Simulation summary

orthorhombic AsPVW (Pmn2<sub>1</sub>)
functional: rMS-RPBEl
density of states within about 0.2 eV of the Fermi level: 0.594 states/eV per atom

orthorhombic La<sub>2</sub>Pt<sub>5</sub>Zn<sub>5</sub> (Pmmm), neutral vacancy on the zinc sublattice (next to 4 Pt and 4 Zn), cell size N<sub>atoms</sub> = 24
functional: r2SCAN
density of states within about 0.4 eV of the Fermi level: 0.428 states/eV per atom

MgGaAs (C2), (001) surface, 15.0 Å film
functional: r2SCAN+D3(BJ)-ATM
remark: doubtful: the cells may differ in a second way, such as a distortion that only some of them made, so their differences needn't come from the stated change
surface energy: 0.47 J/m2

ScSb (P63/mmc), (11-20) surface, 10.2 Å film
functional: mBEEF
remark: doubtful: it includes the strain energy of another functional's geometry
surface energy: 1.05 J/m2

orthorhombic MoNbS<sub>8</sub>Sn<sub>2</sub> (Pmm2), substitutional titanium on the tin site (site 2 of 2), 1/4 substitution
functional: optB88-vdW
density of states within about 0.4 eV of the Fermi level: 0.518 states/eV per atom

CsCl-type AsNp (Pm-3m), (110) facet, thickness t = 9.7 Å
functional: PBEsol
work function: 3.80 eV

trigonal NOP (P3<sub>2</sub>), substitutional silicon on the phosphorus site, 1/18 substitution
functional: r2SCAN
net spin moment of the cell: 1 μB
largest spin moment on one atom: 0.335 μB

tetragonal Al<sub>4</sub>CuMo (P4/mmm)
functional: HISS
calculated band gap: 0.00 eV

Ca2Pd6Si (R-3m), (0001) surface, 20.2 Å film
functional: HSE06
remark: doubtful: it includes the strain energy of another functional's geometry
surface energy: 1.21 J/m2

GaAl2PSb2 (P3m1), In substituting for Al (next to 4 Sb), 1 in 18
functional: r2SCAN+SOC
remark: doubtful: it includes the strain energy of another functional's geometry
substitution energy: 0.31 eV

hexagonal MoN (P6<sub>3</sub>/mmc)
functional: LDA
density of states within about 0.4 eV of the Fermi level: 0.421 states/eV per atom

tetragonal Co<sub>2</sub>Ga<sub>3</sub>V (P4/mmm), (110) facet, thickness t = 3.9 Å
functional: HSE06
work function: 4.34 eV

trigonal NaO<sub>8</sub>Rb<sub>3</sub>Ru<sub>2</sub> (P-3m1)
functional: PBEsol+DMFT
largest lasting moment of a d shell in the paramagnet: 1.296 μB
largest instantaneous moment of a d shell: 1.968 μB

orthorhombic AuTa<sub>2</sub> (Fmmm)
functional: r2SCAN
density of states within about 0.2 eV of the Fermi level: 0.571 states/eV per atom
mean Fermi velocity: 5.504 10⁵ m/s

cubic HfMgNi<sub>4</sub> (F-43m), neutral vacancy on the nickel sublattice, cell size N<sub>atoms</sub> = 24
functional: TPSS
density of states within about 0.4 eV of the Fermi level: 0.763 states/eV per atom

SbSeCl, I substituting for Se in a sheet, 1 in 10
functional: LDA
work function: 4.95 eV

cubic CrMnSiV (F-43m)
functional: r2SCAN
remark: doubtful
lattice constant a: 5.730 Å
density: 6.566 g/cm³
mean distance to the nearest neighbour: 2.481 Å
shortest distance between two atoms: 2.481 Å

tetragonal AlNi<sub>4</sub> (I4/m)
functional: r2SCAN+rVV10
formation energy: -0.27 eV/atom

monoclinic BrCl<sub>3</sub>Cu<sub>2</sub> (Pm)
functional: r2SCAN+D3(BJ)
largest spin moment on one atom: 0.548 μB

monoclinic CGe<sub>2</sub>Si<sub>9</sub> (Cm), neutral germanium self-interstitial, vs. pure elements, 36 atoms/cell
functional: r2SCAN
formation energy: 4.12 eV

W5Cr (C2/m), (100) surface, 9.3 Å film
functional: MACE-MPA-0 (machine-learned potential)
surface energy: 3.81 J/m2

monoclinic BrClZr (P2<sub>1</sub>/m), two-dimensional structure, 1 monolayer
functional: LDA
hole mass (harmonic mean over directions): 0.864 m_e

MgPtPdAl (F-43m), (110) surface, 4.4 Å film
functional: r2SCAN+SOC
remark: doubtful: it includes the strain energy of another functional's geometry
surface energy: 1.25 J/m2

famatinite-type AsCu<sub>3</sub>Se<sub>4</sub>, substitutional tungsten on the copper site (site 2 of 2), 1/12 substitution
functional: HSE06
density of states within about 0.4 eV of the Fermi level: 0.276 states/eV per atom